Compound & Space group & Method & Remark & Result \\
\hline
LaAuSe & P4/nmm & r2SCAN+rVV10 & - & interband ε2 (0.5 eV) 22; interband ε2 (0.75 eV) 19; interband ε2 (1 eV) 28; interband ε2 (1.25 eV) 16; interband ε2 (1.5 eV) 8.7; interband ε2 (2 eV) 4.2 \\
Hf$_{2}$RuPdSb$_{2}$ & I-42d & r2SCAN shifted to the HSE06 gap & - & refractive index at 589 nm (across c) 5.08; refractive index at 589 nm (along c) 5.10 \\
RbZrCl$_{5}$ & C2/c & r2SCAN+rVV10 & - & quadrupole coupling size (Zr) 72.6 MHz; highest NQR line (Zr) 21.5 MHz \\
NASICON-type NaTi$_{2}$(AsO$_{4}$)$_{3}$ & - & r²SCAN & - & energy above hull 0.0 meV/atom; cohesive energy 5.05 eV/atom; density 3.52 g/cm³ \\
NbMnRuAl & F-43m & r²SCAN & - & unscreened plasma energy of free electrons 3.03 eV; lowest plasmon 19.07 eV; sunlight absorbed by an opaque piece 45 %; daylight through a 10 nm film 19 %; mean interband ε2 from 800 to 2500 nm 35 \\
MgAu2Zn2 & I4/mmm & r²SCAN & elastically unstable & elastic constant (C11) 83.2 GPa; elastic constant (C12) 94.9 GPa; elastic constant (C13) 82.9 GPa; elastic constant (C33) 206 GPa; elastic constant (C44) 31.5 GPa; elastic constant (C66) 51.8 GPa \\
CaLa$_{2}$GaO & P4/mmm & r²SCAN & - & states at the Fermi level 0.47 per eV per atom \\
1212-type TlBa$_{2}$YCu$_{2}$O$_{7}$ & - & r2SCAN shifted to the HSE06 gap & - & calculated onset above band gap 0.18 eV; onset of direct absorption at 10 per μm 3.01 eV; direct absorption at 589 nm 0.00 per μm; efficiency of an ideal solar cell 0.5 μm thick by direct absorption 8.7 % \\
MgAg2Zn2 & C2/m & r²SCAN & - & interband ε2 (0.5 eV) 63; interband ε2 (0.75 eV) 38; interband ε2 (1 eV) 28; interband ε2 (1.25 eV) 23; interband ε2 (1.5 eV) 23; interband ε2 (2 eV) 20 \\
Co2Ni4Pd3 & C2/m & r²SCAN & - & volume 12.2 Å³ per atom \\
In & Fm-3m & r²SCAN & - & absorption of a small sphere in water (400 to 700 nm) 3.6 μm²/μm³; absorption of a small sphere in water (700 to 1350 nm) 1.2 μm²/μm³ \\
NaY$_{2}$PaSe$_{6}$ & R3 & r2SCAN+rVV10 & - & mean Bader charge (Na) 0.86 e; mean Bader charge (Y) 1.98 e; mean Bader charge (Pa) 2.20 e; mean Bader charge (Se) -1.17 e \\